crystal  symmetry  theory  DOS near EF (about ±0.2 eV) [states/eV per atom]  average vF [10⁵ m/s]
MoAs (molybdenum monoarsenide)  P6_3/mmc  PBEsol  0.510  5.258